DFT results

Ge on Zr's site next to Sr on Zr's site in monoclinic ZrO2 (P21/c) (charge -1, spin 1/2, about C1 symmetry, nucleus: Zr with 7 O at 2.07 to 2.21 Å, 2.16 Å from the atom with the most spin) was studied in r²SCAN on HSE06 geometries (remark: this charge is never the stable one; the isotropic part is numerically unsure by about 3 MHz; the isotropic part lacks core polarization; in a test radical the isotropic part was over 25% off the all-electron value), where its ⁹¹Zr isotropic hyperfine coupling constant equals 5.87 MHz.